Q: What does DFT (PBEsol) give for Al2GaNSb2 (Cm)?
A: The ⟨dNN⟩ (N site, 4-fold coordination) is 2.001 Å.